First-principles data

Q: What does DD-PBE0 on HSE06 geometries give for a substitutional C atom paired with a substitutional Te atom in Si (charge +1, spin 1/2, about C3v symmetry, nucleus: Si with 4 Si at 2.35 to 2.36 Å, 5.51 Å from the atom with the most spin, mean of 3 alike) (remark: sensitive to the k-mesh; the isotropic part lacks core polarization)?
A: The isotropic hyperfine interaction with the ²⁹Si nucleus is -10.8 MHz and the b(²⁹Si) (A∥ = a + 2b) is -1.70 MHz.

Q: What does DD-PBE0 on HSE06 geometries give for Bi at the Si position in Si2N2O (space group Cmc21) (charge -2, spin 1/2, about C1 symmetry, nucleus: Si with 1 O at 1.63 Å and 3 N at 1.64 to 1.79 Å, 2.95 Å from the atom with the most spin) (remark: this charge is never the stable one; the isotropic part lacks core polarization)?
A: The isotropic hyperfine interaction with the ²⁹Si nucleus is 3.94 MHz and the b(²⁹Si) (A∥ = a + 2b) is 0.22 MHz.

Q: What does DD-PBE0 on HSE06 geometries give for Hg on Si's site in 4H-SiC (space group P63mc) (4H polytype, charge -1, spin 1/2, on the hexagonal site of Si, about C1 symmetry, nucleus: Si with 4 C at 1.85 to 1.89 Å, 1.85 Å from the atom with the most spin) (remark: rough, as it's sensitive to the k-mesh; the isotropic part lacks core polarization)?
A: The isotropic hyperfine interaction with the ²⁹Si nucleus is 23.5 MHz and the b(²⁹Si) (A∥ = a + 2b) is -0.99 MHz.

Q: What does r²SCAN on HSE06 geometries give for Re at the Si position in beta-Si3N4 (space group P63/m) (charge +1, spin 1, about Cs symmetry, nucleus: Si with 4 N at 1.71 to 1.75 Å, 3.15 Å from the atom with the most spin) (remark: the isotropic part lacks core polarization)?
A: The isotropic hyperfine interaction with the ²⁹Si nucleus is -10.9 MHz and the b(²⁹Si) (A∥ = a + 2b) is -1.27 MHz.

Task: estimate the DD-PBE0 on HSE06 geometries result for B on Si's site next to interstitial H in HfSiO4 (space group I41/amd) (charge +1, spin 1/2, about C1 symmetry, nucleus: Si with 4 O at 1.62 to 1.63 Å, 3.2 Å from the atom with the most spin) (remark: the isotropic part lacks core polarization).
Answer: isotropic hyperfine interaction with the ²⁹Si nucleus 0.96 MHz and b(²⁹Si) (A∥ = a + 2b) -0.37 MHz